With PBEsol on HSE06 geometries, we obtain for substitutional C on the N site in β-Si3N4 (charge 0, spin 1/2, on the N site with 3 Si at a mean 1.73 Å, about C3h symmetry, nucleus: N with 3 Si at 1.73 Å, 2.85 Å from the atom with the most spin, mean of 3 alike) an a_iso(¹⁴N) of -0.89 MHz, a nitrogen-14 anisotropic hyperfine parameter (A∥ − a)/2 of -0.09 MHz, a ¹⁴N nuclear quadrupole coupling constant of -2.16 MHz and a Voronoi spin population of the atom of 0.000 electrons.

Calculations on substitutional As on the N site in alpha-GaN (charge +1, spin 1/2, about C1 symmetry, nucleus: N with 4 Ga at 1.91 to 1.97 Å, 3.23 Å from the atom with the most spin) with HSE06 yield an a_iso(¹⁴N) of 8.41 MHz, a nitrogen-14 anisotropic hyperfine parameter (A∥ − a)/2 of 5.37 MHz, a ¹⁴N nuclear quadrupole coupling constant of -0.49 MHz, an asymmetry of the EFG tensor of 0.30, a Voronoi spin population of the atom of 0.100 electrons and a net s-electron spin within the atom's projector augmented-wave sphere of 0.004 electrons.